formula  symmetry  system  functional  remark  result
Cl2IK  P6_3/mmc  -  DFT-PBEsol  -  ΔH_f -1.2 eV per atom
AgBSe2  I-42d  (110) facet, 6.0 Å film  r2SCAN+D3(BJ)-ATM  -  valence band maximum below the vacuum level 5.7 eV
AuIn8  I4/mmm  (100) facet, 9.8 Å film  HISS  doubtful: it includes the strain energy of another functional's geometry  surface energy per unit area 0.4 J/m²
GeMoSi3W  P4/mmm  neutral Si vacancy (next to 4 Ge, 1 Mo, 1 Si and 4 W), 48-atom cell, from the pure elements  optPBE-vdW  doubtful: it includes the strain energy of another functional's geometry  energy of formation 1.3 eV
C4Hf2NbTa  I4/mmm  neutral Hf vacancy, 32-atom cell  PBEsol+DMFT  -  largest local d moment surviving at long times in the paramagnet 0.058 μB; max. instantaneous d moment 1.643 μB
Ga2N3Sc  Cmc2_1  -  DFT-PBEsol  -  ΔH_f -0.9 eV per atom
BaFeO6Te  P312  (11-20) facet, 5.1 Å film  r2SCAN+rVV10  -  valence band maximum below the vacuum level 7.0 eV
Y2C3N6  C2/m  -  DFT-PBEsol  -  static k value 11